Computed values

crystal & case & functional & remark & calculated E_gap (thin slab, incl. surface states, before reaction) [eV] & vacuum-aligned highest occupied eigenvalue of the initial slab [eV] & E_LUMO of the slab vs. vacuum (before the step) [eV] & calculated thin-slab Eg at the TS including surface states [eV] & calculated gap between the highest occupied and lowest unoccupied levels of the reacted thin slab (surface states included, any gaseous product removed) [eV] & slab HOMO energy vs. vacuum after reaction (any gas-phase product removed) [eV] \\
\hline
SiO2(101) (α-cristobalite, 4.9 single silanols/nm²) & reaction Mg-O-H* + InMe3 → Mg-O-InMe2* + CH4 (next cycle's ligand exchange; following O-H* + MgCp2 → O-Mg(C5H5)* + CpH and then O-Mg(C5H5)* + H2O → O-Mg(OH)* + CpH; the grafted Mg is bonded to two O and one OH of the surface), 1.63 nm² cell & HSE06-D3(BJ)//r2SCAN+rVV10 & the reference surface relaxed to a lower form; the starting fragment isn't quite the equation's & 6.62 & -7.90 & -1.29 & 5.73 & 5.67 & -6.91 \\